Simulation summary

KSiBS4 (space group I222), temperature: 300 | Boltzmann equation in PET-MAD, on a structure that the potential relaxed and DFT didn't | direction-averaged lattice thermal conductivity at room temperature from the phonon BTE with a machine-learning interatomic potential: 3.85 W/(m K) | lattice thermal conductivity along the most conductive direction at room temperature from the Boltzmann transport equation with a machine-learned potential: 9.87 W/(m K) | smallest eigenvalue of κ_lat (ML potential, phonon BTE, T = 300 K): 0.79 W/(m K) | max-to-min anisotropy ratio of the phonon thermal conductivity at room temperature from BTE calculations with a machine-learned force field: 12.46 | MLIP-BTE average κ_lat at room temperature with no isotope scattering: 3.98 W/(m K) | mean relative phonon linewidth at room temperature (BTE, machine-learning potential): 3.0 %